Simulation summary

Crystal	Space group	Case	Theory	Remark	Net moment [μB/atom]
MnCuPt8	P4/m	-	AM05	not the ground state	0.4
VSeBr	P21/m	at 6 GPa	MN15-L	-	0.7